| Compound | Space group | Case | Theory | Lowest optical phonon at the zone centre (negative if imaginary) [cm⁻¹] |
|---|---|---|---|---|
| ordered ZnSe₀.₅Te₀.₅ | R3m, #160 | ε_[0001] = -2%, uniaxial | CHGNet 0.3.0 (machine-learned potential) | 37.39 |
| CoPd₃Ni₂ | Amm2, #38 | - | EAM (force field) | 73.46 |
| ordered PbS₀.₇₅Se₀.₂₅ | R-3m, #166 | ε_[0001] = -0.8%, uniaxial | PET-MAD-S 1.6 (machine-learned potential) | 34.26 |
| Mn₃Co₃Si₂ | P-4m2, #115 | - | PET-OMat-S (machine-learned potential) | 119.8 |